K2SiAs2 [Ibam] / r2SCAN / bulk elastic modulus: 24 GPa
Ti2TaCo3 [P4/mmm] / r2SCAN / electronic DOS in a window of about ±0.2 eV centered on the Fermi energy: 0.871 states/eV per atom
Ti2Pd5 [P-1], neutral Pd vacancy (next to 9 Pd and 3 Ti), 28-atom cell, Pd-rich / r2SCAN+D3(BJ) (remark: doubtful: it includes the strain energy of another functional's geometry) / formation enthalpy: 2.00 eV
triclinic TaBiO4, Cr_Bi center (site 1 of 2), 1 in every 4 substituted / HSE06 / lattice parameter a: 5.410 angstrom / unit-cell parameter b: 7.558 angstrom / lattice parameter c: 7.674 angstrom / mean dopant-site bond length (CN = 7): 2.235 angstrom / volume change per atom: -6.363 %
AcCsTe2 [R-3m], (11-20) face, slab thickness = 7.2 Å / HSE06 / calculated electronic band gap: 2.01 eV
Ni6InSn [P-6m2] / PBEsol / enthalpy of formation: -0.17 eV per atom
Sr2MgAu4Si3 [P-4m2], Ga substituting for Si (4-fold site), 1 in 12 / MACE-MPA-0 (machine-learned potential) / ΔE_sub: -0.28 eV
TiHfGe [P-62m] / PET-OMat-S (machine-learned potential) / elastic stiffness coefficient c44: 91.11 GPa / VRH Poisson's ratio: 0.272 / longitudinal wave velocity of the polycrystalline aggregate: 5.017 km/s / vt (polycrystal): 2.810 km/s / θD from the mean sound velocity: 356.2 K